DFT results

Formula  System  Method  Remark  Minimum In–As bond length [Å]  Longest In-As bond distance [Å]  Shortest In–F bond length to the adsorbate [Å]  Largest In(surface)–F(adsorbate) bond distance [Å]
bare In0.5Ga0.5As(110)  surface In atom (bonded to 3 As, and to 2 F of the adsorbate; 2.4 Å below the adsorbate-free surface's top heavy atom) beside reacted ClF3 (split into Cl (on As and In), F (on Ga), F (on In) and F (on Ga and In)), coverage 0.69 per nm²  r2SCAN+rVV10  the alloy is an ordered stand-in; other products may be lower  2.61  2.64  2.11  2.27